Calculated properties

[transition-state theory on optB88-vdW//r2SCAN+rVV10] clean W(110), reaction Zr(NMe2)4 → Zr(NMe2)3* + NMe2* (Zr(NMe2)4 = tetrakis(dimethylamido)zirconium) at a full inhibitor layer of (dimethylamino)trimethylsilane (bound by SiMe3(NMe2) → SiC5H14N* + ½ H2; 2.0 per nm²), 1.48 nm² slab cell, gas phase at 10 Pa (remark: not checked against measurements; other bonds change too; the inhibitors move aside, over an unknown barrier; with estimated vibrations): log10 of the forward rate constant from the adsorbed state (s⁻¹) at 250 °C = -7.1
[harmonic transition-state theory on r2SCAN+rVV10//rev-vdW-DF2] SiH₃CH₂CHCH₂(a) → CH₂CHCH₂(a) + SiH₃(a), NiSi(111), Ni/Si termination (remark: the same calculation in rev-vdW-DF2 missed its lab check on barriers; a much lower path may exist): log10 k_fwd (s⁻¹) at 200 °C = -4.0, log10 k_fwd (s⁻¹) at 300 °C = -0.9, log10 k_fwd (s⁻¹) at 400 °C = 1.3, common logarithm of the rate constant of the back reaction in s⁻¹ per site, at 300 °C and unit coverages = -11.4, common logarithm of the reaction probability per molecule striking the surface from the gas at 300 °C = -2.7
[r2SCAN+rVV10] CuI (110) surface, top Cu atom (originally bonded to 3 I) carrying 1 TMEDA (TMEDA = tetramethylethylenediamine), 1.52 nm² surface cell (remark: includes a rearrangement of the surface): atoms-in-molecules (AIM) Bader charge of Cu = 0.47 e, total ligand charge by Bader partitioning = 0.14 e, Cu atom outward displacement = 1.96 angstrom, shortest bond length between the Cu atom and the surface = 2.55 angstrom, number of surface bonds retained by the Cu atom = 2
[r2SCAN + T-matrix] w-aluminum nitride, As on the N site, uncharged (remark: not checked against measurements): ν_res for phonon scattering = 4.0 THz
[LC-ωPBE-D3(BJ)/SMD//B3LYP-D4] H₂SO₄-induced splitting of the Si–N bond in a water-solvated silicon nitride cluster (Si(OH)₃-N(SiH₃)₂), associative route in 1 M pre-associated etchant with 3 extra explicit solvent waters (remark: this method missed its lab check): Gibbs free energy of the reactant complex relative to the separated reactants at 25 °C = 11.4 kJ mol⁻¹, ΔG‡(TS1) vs. separated reactants (Si–O formation + H transfer, 25 °C) = 43.3 kJ mol⁻¹, free energy ΔG of the reaction intermediate referenced to infinitely separated reactants (adduct, 25 °C) = 23.9 kJ mol⁻¹, G(TS2) − G(separated reactants) for the Si–N bond-breaking step at 25 °C = 36.5 kJ mol⁻¹, relative Gibbs energy of the post-reaction complex (25 °C, separated reactants as zero) = 4.2 kJ mol⁻¹
[RPBE-D3//r2SCAN+rVV10] acetic acid adsorbed on amorphous SiO2 with 4.1 OH per nm², adsorbed as the whole molecule, 0.69 per square nanometre (remark: the same calculation in r2SCAN+rVV10 missed its lab check; one small patch, and a learned potential made the glass; the surface is metastable, as it has a lower form): adsorption energy, negative when adsorption is favourable = -0.98 eV
[DFT-r2SCAN] amorphous phase of In-Ga-Zn-O with 3:1:1 cation stoichiometry, O atom (bonded to 4 In at 2.13 to 2.35 Å), melt-quench model no. 1, without defects (remark: such values missed their lab check; a learned potential made the glass): NQCC C_Q for ¹⁷O = 3.44 MHz, η (EFG) = 0.81
[scalar-relativistic r2SCAN] two-atom system of uncharged As and Y in free space, lowest-energy electronic state found: HOMO energy at 0.3 Å = -4.36 eV, HOMO energy at 0.35 Å = -3.04 eV, HOMO energy at 0.4 Å = -3.40 eV, HOMO energy at 0.45 Å = -4.40 eV, HOMO energy at 0.5 Å = -4.93 eV, HOMO energy at 0.6 Å = -4.18 eV